Task: estimate the ωB97M-V//ωB97X-D3(BJ) result for the gas-phase dissociation B(vinyl)Cl2⁻ → BCl2 + C2H3⁻ (remark: not checked against measurements).
Answer: D(0 K) 5.02 eV

Q: What does r2SCAN on HSE06 geometries give for C incorporated on the O sublattice in low quartz (SiO2) (charge -1, spin 1/2, about C1 symmetry, nucleus: O with 2 Si at 1.61 to 1.66 Å, 2.77 Å from the atom with the most spin) (remark: in a test radical the isotropic part was over 25% off the all-electron value)?
A: The isotropic hyperfine interaction with the oxygen-17 nucleus is -3.39 MHz and the A_dip(¹⁷O) (A∥ = A_iso + 2A_dip) is -3.17 MHz.

Q: What does PBEsol on r2SCAN geometries give for W on Ta's site in amorphous Ta40W35Si25 (mean over sites) (remark: not checked against measurements; a learned potential made the glass; only 2 sites gave a value)?
A: The E_sub with μ_W and μ_Ta set to the bulk elements is 0.52 eV.

Q: What does ωB97M-V//ωB97X-D3(BJ) give for the gas-phase dissociation Cu(acac)(CO) → Cu(CO) + acac (acac: acetylacetonato) (remark: not checked against measurements)?
A: The bond dissociation energy (BDE) at 0 K is 4.48 eV.

Task: estimate the r2SCAN+rVV10 result for the reaction SiHCl3(g) → SiCl3* + H* (dissociative adsorption) at the two atoms of one dimer (bare Si and bare Si) on otherwise chlorine-terminated Si(001)-2×1 surface (periodic cell with a 2.36 nm² cross section) (remark: so low a frequency is only rough).
Answer: TS imaginary frequency (lower bound) 119 1/cm

Q: What does PBEsol give for wz-AlN:Zn,Ta with 33.3% Zn and 16.7% Ta as percentages of all cation sites (unstressed, one Al24Zn16Ta8N48 SQS, uniform polarity inversion across the flat-layer hexagonal state) (remark: the same calculation in r2SCAN+rVV10 missed its lab check; real films switch at far lower fields)?
A: The intrinsic coercive field for forward switching, from the steepest slope of the energy path is 11.1 MV/cm and the homogeneous-switching coercive field from the path's steepest slope, backward is 13.2 MV/cm.

Task: estimate the r2SCAN result for the O–H complex (O_{i}–H_{i}) in ZnGaInO4 in P2/m (row-ordered Ga/Zn, charge state -1) (remark: such values missed their lab check).
Answer: initial-state chemical shift of the oxygen 1s binding energy for one atom 0.5 Å from the centre of the defect, referenced to the perfect lattice -0.70 eV, O 1s ΔBE (initial state, defective minus perfect crystal, 3-atom average at 2.3 Å from the defect center) -0.35 eV, O 1s ΔBE (initial state, defective minus perfect crystal, 2-atom average at 2.5 Å from the defect center) -1.25 eV, initial-state chemical shift of the oxygen 1s binding energy for one atom 2.6 Å from the centre of the defect, referenced to the perfect lattice -1.01 eV, initial-state chemical shift of the oxygen 1s binding energy for one atom 3.4 Å from the centre of the defect, referenced to the perfect lattice -0.17 eV and initial-state chemical shift of the oxygen 1s binding energy for one atom 3.5 Å from the centre of the defect, referenced to the perfect lattice -0.47 eV

Task: estimate the RPBE//r2SCAN+rVV10 result for the reaction Sn* + 4 F* + 2 SiCl4(g) → Sn vacancy + SnF2Cl2(g) + 2 SiFCl3(g) at a top Sn atom (originally bonded to 5 O and 1 F) on fluorinated rutile SnO2(110), with 9.3 F per nm² (1.29 nm² cell) (remark: r2SCAN+rVV10 missed its lab check on which materials etch; sensitive to the slab's thickness).
Answer: overall reaction energy per atom removed 1.00 eV

Task: estimate the r2SCAN on HSE06 geometries result for Ru incorporated on the Hf sublattice in monoclinic HfO2 in P21/c (charge -3, spin 1/2, about C1 symmetry, nucleus: O with 3 Hf at 2.04 to 2.20 Å and 1 Ru at 2.06 Å, 2.06 Å from the atom with the most spin) (remark: this charge is never the stable one; in a test radical the isotropic part was over 25% off the all-electron value).
Answer: isotropic hyperfine interaction with the oxygen-17 nucleus 1.70 MHz and A_dip(¹⁷O) (A∥ = A_iso + 2A_dip) -0.85 MHz

Q: What does ωB97X-D3(BJ) give for the entrance-channel complex of the gas-phase AlF3 + Si2H6 → AlHF2 + SiH3SiH2F exchange reaction (singlet state)?
A: The interatomic distance R(Al-F) for the bond cleaved during the reaction is 1.65 Å, the Mayer bond order of the reaction's scissile Al–F bond is 1.07, the interatomic distance R(Si-H) for the bond cleaved during the reaction is 1.53 Å, the Mayer bond order of the reaction's scissile Si–H bond is 0.68, the r_Al–H (bond formed during the reaction) is 1.84 Å and the Al-H MBO (bond formed on reaction) is 0.27.

Task: estimate the r2SCAN-D4//ωB97X-D3(BJ) result for the gas-phase dissociative ionization e⁻ + ZnCpMe → ZnCp⁺ + CH3 + 2 e⁻ (remark: not checked against measurements).
Answer: thermodynamic energy threshold E_thr at 0 K 10.59 eV

Task: estimate the r2SCAN+rVV10 result for initially bare cubic TaN(100), after adsorbing 15.6 F per nm² (0.77 nm² cell) (remark: a rebuilt layer, which a real surface needn't reach; r2SCAN+rVV10's magnetism here may be an artefact; the slab may be too thin; the starting surface has a lower form).
Answer: number of broken back bonds per cell 16

Q: What does ωB97X-D3(BJ) give for gaseous ZrCl3(dmp) (name: trichloro(3-dimethylaminopropyl)zirconium)?
A: The C–Zr–N valence angle is 74 °, the smallest Cl–Zr–Cl valence angle is 99 °, the largest Cl–Zr–Cl bond angle is 119 °, the smallest Cl–Zr–N valence angle is 84 ° and the largest Cl–Zr–N bond angle is 163 °.

Task: estimate the binary-encounter-Bethe (BEB) theory on Hartree-Fock orbitals with an ωB97M-V threshold result for gaseous GaCpMe (name: (cyclopentadienyl)(methyl)gallium) (remark: not checked against measurements).
Answer: k_ion (Maxwellian electrons, k_BT = 2 eV) 1.2e-15 m³/s, k_ion (Maxwellian electrons, k_BT = 3 eV) 6.3e-15 m³/s, k_ion (Maxwellian electrons, k_BT = 5 eV) 3.1e-14 m³/s and k_ion (Maxwellian electrons, k_BT = 10 eV) 1.3e-13 m³/s

Task: estimate the rev-vdW-DF2 result for IrCp(CO) adsorbed on Ir(211) (remark: this method missed its lab check).
Answer: formation energy taking Ir(s), CH4(g), H2O(g) and H2(g) as the reference states 4.41 eV

Q: What does r2SCAN+rVV10//rev-vdW-DF2 give for L10 PtZn in P4/mmm (remark: not checked against measurements)?
A: The Gibbs free energy of formation at 200 °C (harmonic approximation) is -0.611 eV/atom, the Gibbs free energy of formation at 300 °C (harmonic approximation) is -0.607 eV/atom and the Gibbs free energy of formation at 400 °C (harmonic approximation) is -0.604 eV/atom.